DFT results

According to r²SCAN, the neutral point defect v_S (site 8 of 8) in monoclinic MgCd4Zn3S8 (Cm) (32-atom cell, μi = μi(pure element)) has a defect formation enthalpy ΔHf of 3.17 eV.
According to HSE, the neutral point defect Au_Ag (site 7 of 8) in trigonal AuAg8In3 (P3m1) (48-atom cell, μi = μi(pure element)) (remark: doubtful: it includes the strain energy of another functional's geometry) has a defect formation enthalpy ΔHf of -0.17 eV.
According to MACE-MPA-0 (machine-learned potential), a neutral C interstitial in PtZn7 (Fm-3m) (32-atom cell, Zn-rich) has a defect formation enthalpy ΔHf of 2.80 eV.
At the r²SCAN+rVV10 level, the neutral point defect v_Cr (4-fold site) in triclinic RbCrCl3 (P-1) (30-atom cell, μi = μi(pure element)) (remark: not the ground state; doubtful: it includes the strain energy of another functional's geometry) shows a defect formation enthalpy ΔHf of 0.31 eV.
According to HSE, the neutral point defect v_Cu in tetragonal Pd6CuGa (P4/mmm) (32-atom cell, μi = μi(pure element)) (remark: doubtful: it includes the strain energy of another functional's geometry) has a defect formation enthalpy ΔHf of 1.66 eV.
According to r²SCAN+rVV10, a neutral Mg-on-Ca antisite (next to 3 Ag, 6 Ca and 5 Mg) in Ca3Mg2Ag (C2/m) (36-atom cell, from the pure elements) has a defect formation enthalpy ΔHf of 0.35 eV.
According to GGA-PBEsol, the neutral point defect B_i in CsCl-type CaPd (Pm-3m) (32-atom supercell, Ca-rich conditions) has a defect formation enthalpy ΔHf of 1.51 eV.
At the DFT-LDA level, the neutral point defect v_Al (next to 1 Br) in monoclinic Al2Te2ClBr (Cm) (36-atom cell, μi = μi(pure element)) (remark: doubtful: it includes the strain energy of another functional's geometry) shows a defect formation enthalpy ΔHf of 3.14 eV.
According to GGA-PBEsol, the neutral point defect Pb_Te (site 3 of 4) in monoclinic Pb5SnS2Te4 (Pm) (24-atom cell, μi = μi(pure element)) (remark: doubtful) has a defect formation enthalpy ΔHf of 2.24 eV.
According to PET-OMat-S (machine-learned potential), the neutral point defect v_H in tetragonal sodium tetrahydroaluminate (NaAlH4) (I41/a) (60-atom cell, μi = μi(pure element)) has a defect formation enthalpy ΔHf of 1.41 eV.
According to GGA-PBEsol, the neutral point defect P_Sb (next to 4 Ga) in monoclinic Ga3AlP2Sb2 (Pm) (32-atom cell, μi = μi(pure element)) has a defect formation enthalpy ΔHf of -0.57 eV.
At the optB88-vdW level, the neutral point defect Ca_Pt (next to 2 Ca and 5 La) in orthorhombic CaLa3Pt2 (Pmc21) (24-atom cell, μi = μi(pure element)) (remark: doubtful: it includes the strain energy of another functional's geometry) shows a defect formation enthalpy ΔHf of 4.37 eV.
According to HSE, the neutral point defect v_Te (4-fold site) in triclinic Y2PbTe4 (P-1) (35-atom cell, μi = μi(pure element)) (remark: doubtful: it includes the strain energy of another functional's geometry) has a defect formation enthalpy ΔHf of 3.71 eV.
At the SevenNet-0 (machine-learned potential) level, the neutral point defect Mg_In in orthorhombic SrMg5In2 (Immm) (24-atom cell, μi = μi(pure element)) shows a defect formation enthalpy ΔHf of 0.87 eV.
According to HSE, the neutral point defect v_Y (site 3 of 3) in monoclinic Y5S7 (C2/m) (36-atom supercell, S-rich conditions) (remark: doubtful: it includes the strain energy of another functional's geometry) has a defect formation enthalpy ΔHf of -2.20 eV.
At the GGA-PBEsol level, a neutral V-on-Al antisite (14-fold site) in V2Al3 (C2/m) (30-atom cell, V-rich) shows a defect formation enthalpy ΔHf of 0.29 eV.